DFT results

When a B2AsSb(11-20) slab in #160 (t_film = 8.9 Å) is calculated with DFT (r2SCAN), the VBM depth below vacuum is 5.0 eV.
When indium at the tin position (site 3 of 3) in HfSn3S7Se in #6 (1 out of 6) is calculated with PBE+D3(BJ), the ΔE_sub is 0.5 eV.